Computed values

Compound & Space group & System & Theory & Theoretical band gap [eV] & experiment \\
\hline
CsBeAs & P63/mmc & - & GW (G0W0@PBE) & 1.2 & - \\
ZrVBr6 & P-31m & at 3 GPa & HSE06+D3(BJ) & 2.2 & - \\
CdZn$_{3}$Mg$_{2}$S$_{2}$Se$_{4}$ & P1, no. 1 & -3% (100) biaxial strain & EV93 & 2.5 & - \\
GaZnHfMg & Pmmm, no. 47 & +0.75% (010) biaxial strain & mBEEF & 0.0 & - \\
MgGe$_{2}$Zn$_{4}$O$_{7}$ & R3m, no. 160 & - & HSE06 & 1.1 & - \\
ordered AlAs$_{0.75}$Sb$_{0.25}$ & Pmm2, no. 25 & - & DD-r²SCANH & 1.6 & - \\
ZnPdY$_{2}$O$_{6}$ & R$\bar{3}$, no. 148 & - & B3PW91 & 3.6 & - \\
In$_2$GaAlP$_4$ & P3m1, no. 156 & at 4 GPa & r²SCAN & 1.3 & Al0.25Ga0.25In0.5P (alloy, F-43m) at ambient pressure: band gap 2.25 eV (disordered alloy, at direct-indirect crossover composition) \\